hexagonal GaN (P63mc) with Te substituting for 2.78% of the N atoms (1.2×10²¹ cm⁻³), periodically doped with neutral impurities, r2SCAN cell parameters from before doping, excluding SOC by LAK on r2SCAN geometries (remark: not checked against measurements) -> Fermi energy EF above the conduction-band minimum (CBM) 1.242 eV
tetragonal P42/nmc Hf0.75Zr0.25O2 with Sr substituting 3.12% of the cation sites and charge-compensating vacancies on 1.56% of the O sites, fully relaxed Hf23Zr8SrO63 supercell, one special quasi-random structure by LDA (remark: not checked against measurements; the tetragonal cell is distorted, and is tetragonal only on average) -> average ion-clamped dielectric constant ε∞ 5.23
Si–O bond cleavage by aqueous F⁻ in the low-k organosilicate cluster model Si(CH3)(OH)2-OH, extra explicit waters: 3, etchant: 1 M, mechanism: associative by r2SCAN-D4/SMD//B3LYP-D4 (remark: this method missed its lab check) -> Gibbs free energy barrier at 25 °C (largest rise from the reactants or any preceding minimum) 75.9 kJ/mol, log10 of the Eyring rate constant per bond (s⁻¹) at 25 °C and 1 M etchant -0.5
Al2O3 (amorphous, 7.2 surface F per nm²), reaction F* + HfCl4 → Cl* + HfFCl3, supercell area 1.11 nm², p_gas = 10 Pa by transition-state theory on r2SCAN+rVV10 (remark: this method missed its lab check on sticking probabilities; a higher saddle may lie on the way; a lower path may exist; one patch of a glass that a learned potential made; other bonds change too; the saddle may be that of another motion; the slab has a lower form; with estimated vibrations) -> log10 of the rate constant of the reverse reaction in s⁻¹ at 250 °C 4.1, decadic logarithm of the reaction probability per incident molecule at 250 °C -0.3
amorphous In-Zn mixed oxide with a molar In-to-Zn ratio of 1:1, O atom (bonded to 1 In and 3 Zn; 2.78 Å from the defect) at interstitial H (charge -1; as a hydroxyl; nearest metals Zn at 2.4 Å, Zn at 2.5 Å, In at 2.5 Å, In at 2.6 Å and In at 2.7 Å) by r²SCAN (remark: not checked against measurements; a learned potential made the glass; it may ionize in a larger cell; metals trap two of the electrons, and in HSE06 such forms are almost never as stable as charge +1; includes a lasting rearrangement of the glass; without the cell's charged background, about 0.2 eV higher per unit of positive charge; with the core hole its sign may differ) -> initial-state O 1s core-level binding energy shift relative to the O average in the defect-free film 0.20 eV, initial-state O 1s core-level binding energy shift relative to the same atom in the defect-free structure -0.13 eV
hydroxylated monoclinic HfO2(-111) surface with terminal and bridging OH densities of 2.3 and 2.3 nm⁻², respectively, reaction O-H* + HfCp(NMe2)3 → O-Hf(NMe2)3* + CpH (first ligand exchange), 1.31 nm² slab cell by transition-state theory on HSE06-D3(BJ)//r2SCAN+rVV10 (remark: r2SCAN+rVV10 missed its lab check on barriers; a higher saddle may lie on the way; a lower path may exist) -> log10(k/s⁻¹) from the adsorbed state at 100 °C 3.3, log10(k/s⁻¹) from the adsorbed state at 200 °C 5.3, log10(k/s⁻¹) from the adsorbed state at 300 °C 6.6, log10(k/s⁻¹) from the adsorbed state at 400 °C 7.5
aqueous-phase [B(OH)4]−, tetrahedral, S = 0 by ωB97M-V/SMD//B3LYP-D4 with no outer waters -> WBI(B–OH) 0.77
polar orthorhombic (Pca21) ZrO2 with Y on 6.25% of the cation sites and Ta on 6.25% of the cation sites, ε = 0% (biaxial), (001) film, Zr28Y2Ta2O64 SQS supercell, uniform P reversal, spacer and polar layers trading places by PBEsol (remark: the same calculation in r2SCAN+rVV10 missed its lab check; real films switch at far lower fields) -> homogeneous-switching coercive field from the path's steepest slope, forward 9.1 MV/cm, intrinsic coercive field from the maximum slope of the switching path, backward 9.4 MV/cm
Al(CH3CH(CH2)CH3)2* + TiBr4* → Al(CH3CH(CH2)CH3)2Br* + TiBr3* on the Al-terminated γ-TiAl(110) surface by harmonic transition-state theory on r2SCAN+rVV10//rev-vdW-DF2 (remark: the same calculation in rev-vdW-DF2 missed its lab check on barriers; the energy of spin polarization is rev-vdW-DF2's; the program warned about an electronic state; close to its periodic image, so may depend on the cell's size; the slab's lower magnetic state isn't used) -> log10 kb (s⁻¹ per site, unit coverages) at 300 °C 11.9
the gas-phase dissociative ionization e⁻ + Ir(acac)(C2H4) → Ir(acac)⁺ + C2H4 + 2 e⁻, acac: acetylacetonato by ωB97M-V//ωB97X-D3(BJ) (remark: not checked against measurements) -> 0 K thermochemical threshold energy 9.21 eV
reaction Ni(Cp)* + H* → Ni* + CpH* on Ni-terminated δ-Ni2Si(100) (axes b < a < c) by harmonic transition-state theory on RPBE//rev-vdW-DF2 (remark: the saddle is only one stage's, and another may be higher; DFT didn't follow the whole path) -> base-10 logarithm of the per-site forward rate constant in s⁻¹ at 200 °C and unit coverages 5.5, base-10 logarithm of the per-site forward rate constant in s⁻¹ at 300 °C and unit coverages 6.7, base-10 logarithm of the per-site forward rate constant in s⁻¹ at 400 °C and unit coverages 7.6, log10 kb (s⁻¹ per site, unit coverages) at 300 °C 7.2
isolated neutral Na–Pt atom pair, collision treated classically, repulsive wall only, lowest state found, as a function of relative translational energy by scalar-relativistic PBE0 (remark: not checked against measurements) -> σm at 100 eV 3.64 Å², σm at 300 eV 2.22 Å², σm at 1000 eV 1.15 Å², σm at 3000 eV 0.575 Å²
4H-SiC(000-1) with single-bilayer steps and hydrogen passivation everywhere but the reaction site, reaction CH3Cl(g) → CH3* + Cl* (dissociative adsorption; CH3 goes to the Si atom and Cl to the C atom) at an atom of a step's edge and the lower terrace's nearest (bare Si and bare C), 2.62 nm² slab cell by r2SCAN+rVV10 (remark: this method missed its lab check on barriers; a lower path may exist) -> activation barrier relative to the adsorbed state 0.62 eV, transition-state energy relative to the separated reactants -0.06 eV, reverse barrier 2.52 eV
the reaction Ru(MeCp)* + H* → Ru* + MeCpH* on Ru(0001), MeCpH: 1-methylcyclopentadiene by rev-vdW-DF2 (remark: this method missed its lab check; the path may rise further; only an estimate, as no saddle converged) -> activation energy Ea (reference: reactants adsorbed separately) 1.36 eV
rutile TiO2 with 1 Ga for Ti and 1 P for Ti in 8 formula units, lowest arrangement found, stress-free, space group P1, the ideal rutile cell's axes a ≤ b by PBEsol (remark: not checked against measurements; functionals give different space groups) -> a-axis lattice constant 4.577 Å, b-axis length 4.579 Å, c lattice parameter 2.897 Å, V_cell/Z 30.35 Å³, maximum absolute deviation of the lattice angles α, β, γ from 90° 1.3 °
B-doped wurtzite GaN with B on 8.33% of cation sites, (0001) film, -2% epitaxial strain, one Ga44B4N48 SQS supercell, single-domain state by LDA (remark: not checked against measurements) -> piezoelectric stress constant e33 0.42 C/m², piezoelectric stress constant e31 -0.64 C/m², piezoelectric stress constant e15 -0.41 C/m², e31,f piezoelectric coefficient of a substrate-clamped film -0.74 C/m²
amorphous HfO2 sandwiched between TiN(001) electrodes with 5.2 additional O atoms/nm², added N atom (bonded to 1 Ti at 1.74 Å and 2 Hf at 2.14 to 2.75 Å; 2.1 Å into the amorphous HfO2 from the electrode's outer plane) at N on O's site (2.1 Å into the amorphous HfO2 from the electrode's outer plane) in a stack by LAK ΔSCF on r2SCAN geometries (remark: atoms' shifts narrowly missed their lab check; one small model of the interface; the stack has a lower, rebuilt form) -> EB(N 1s) relative to EF, calibrated to one measured peak 394.99 eV, N 1s BE shift vs. the mean BE inside the defect-free electrode -2.24 eV
bare Cu2O(111) surface, ordered monolayer of the alcohol C8H18O (R-OH → RO* + H*, R = octyl, H* on a surface anion), grafting density 4.84 molecules/nm², 3 per simulation cell by rev-vdW-DF2 (remark: a non-stoichiometric surface may be more stable; not every molecule is bonded to the surface; protons moved, so the layer isn't quite the equation's product; includes a rearrangement of the surface) -> number of gauche defects in the chains 0 per cell, average number of molecule–surface bonds 0.67 per molecule, mean bonding distance between oxygen in the molecule and copper in the surface 1.94 Å
gaseous NiOI, name: iodooxonickel by ωB97X-D3(BJ) -> Hirshfeld partial charge on nickel 0.41 e, Hirshfeld partial charge on oxygen -0.21 e, Hirshfeld partial charge on iodine -0.21 e, Hirshfeld spin on Ni 1.72, Hirshfeld spin on O 1.17, Hirshfeld spin on I 0.12
SiO2 on Si3N4, Si atom (bonded to 4 N at 1.68 to 1.82 Å; 0.0 Å from the defect's centre; 6.4 Å into the amorphous Si3N4 from the interface) at a Si dangling bond (backed by three N) (charge +1; 6.4 Å into the amorphous Si3N4 from the interface) in a stack by r2SCAN ΔSCF on HSE06 geometries (remark: atoms' shifts narrowly missed their lab check; one small model of the interface; the frozen core made Si's shifts 12% too large in test molecules) -> Si 2p binding energy shift with respect to the same atom without the defect 1.40 eV
wurtzite gallium nitride (P63mc), tin–vacancy complex (SnGa–VGa), spin-polarized, total moment 3 μB at charge state +1 and 2 μB at charge state 0 by HISS (remark: the spin is unsure) -> total mass-weighted distortion ΔQ (+1/0) 2.01 amu^½ Å, maximum atomic displacement between charge states +1 and 0 0.13 Å
reactant complex of the gas-phase ligand exchange MoH2Cp2 + AlCl3 → MoH2CpCl + AlCpCl2, multiplicity = 1 by ωB97X-D3(BJ) -> r_Al–C (bond formed during the reaction) 2.85 Å, bond order (Mayer) of the Al–C bond formed on going from reactants to products 0.05
bare (010) face of alpha-phase MoO3, ligand transfer O* + MoF6 → O-MoF5* + F*, which hands F to a top Mo atom (originally bonded to 6 O), lateral cell area of 1.29 nm² by ωB97M-V//r2SCAN+rVV10 (remark: not checked against measurements; the slab may be too thin) -> E_ads before reaction (negative = bound) -0.37 eV, reaction energy relative to the separated reactants 0.49 eV
gas-phase dissociation Si(NMe2)(OMe)2 → Si(OMe)2 + NMe2 by ωB97M-V//ωB97X-D3(BJ) (remark: not checked against measurements) -> ΔE_diss(0 K) 1.76 eV
reaction AlH3(N(CH3)3)* → AlH3* + N(CH3)3* on Al-terminated θ-CuAl2(001) precovered with 21.9 Cu per nm², simulation cell of 1.46 nm² in the surface plane by rev-vdW-DF2 (remark: this method missed its lab check on clean surfaces' barriers; the surface itself rearranges; the layer rearranges into a lower form than its reference; an adsorbed state may be short-lived; it may split as it lands; the layer has a lower arrangement that the search missed; the barrier may be far too high, as the path may not begin at the reactant's lowest pose; counts from the reactant's rearranged layer; the top may be too high, as its layer is in a higher form than the reactant's; the layer is metastable) -> Ea from the adsorbed reactant 1.25 eV
cyclo[CCHCH(O)CHCHCH](ads) + O(ads) → cyclo[CCCH(O)CHCHCH](ads) + OH(ads) on Rh(211) by RPBE//rev-vdW-DF2 (remark: not checked against measurements) -> ΔE of reaction with adsorbates at infinite separation -0.38 eV
reaction Al(EtCp)I* → AlI* + (EtCp)* on Al/Co-terminated CoAl(110) by rev-vdW-DF2 (remark: this method missed its lab check) -> Ea from the adsorbed reactant 0.52 eV
N-incorporated GeO2 on Ge(001), Ge atom (bonded to 4 Ge at 2.46 to 2.57 Å; 2.0 Å into the Ge from the interface) in a stack by HSE06 ΔSCF (remark: atoms' shifts narrowly missed their lab check; one small model of the interface) -> Ge 2p binding energy shift relative to the average inside the Ge layer 0.02 eV
NMe3 adsorbed on Mo(110), with half a layer of O in threefold hollows (2×1), molecularly adsorbed at 0.89 per nm² by vdW-DF2 (remark: not checked against measurements) -> ΔE_ads (negative means binding) -0.77 eV
BCl3 on amorphous Si3N4 bearing NH2 and NH at 4.3 and 4.3 per nm², respectively, molecularly adsorbed at 0.86 per nm² by r2SCAN+rVV10 (remark: one small patch, and a learned potential made the glass; the surface is metastable, as it has a lower form) -> minimum B-N distance between adsorbate B and surface N 1.55 Å, minimum H-bond length, surface N-H···Cl (H···acceptor distance) 2.39 Å, maximum change in B–Cl bond length upon adsorption 0.140 Å
gaseous CH2CHCHCCCH2, 10 Pa partial pressure, N2 buffer gas at 100 Pa by unimolecular rate theory on r2SCAN-D4//PBE0-D3(BJ) (remark: the same calculation in ωB97M-V missed its lab check on main-group rates; faster routes may be missing) -> decadic logarithm of the maximum total rate coefficient for single-step unimolecular decomposition in s⁻¹ at 100 °C -30.9, decadic logarithm of the maximum total rate coefficient for single-step unimolecular decomposition in s⁻¹ at 200 °C -20.7, decadic logarithm of the maximum total rate coefficient for single-step unimolecular decomposition in s⁻¹ at 300 °C -14.1, decadic logarithm of the maximum total rate coefficient for single-step unimolecular decomposition in s⁻¹ at 400 °C -9.4, temperature where the upper bound to the summed rate of one-step unimolecular decomposition pathways equals 0.01 s⁻¹ 650 °C
wurtzite GaN with Sc on 33.3% of the cation sites, stress-free, one quasi-random Ga32Sc16N48 cell, uniform polarization reversal through the layered hexagonal structure by r2SCAN+rVV10 -> Ps along c (ΔP/2) 116.5 μC cm⁻², mean displacement of the anion sublattice relative to the cation sublattice 1.179 Å, mean effective charge of an anion over its switching displacement -3.02 e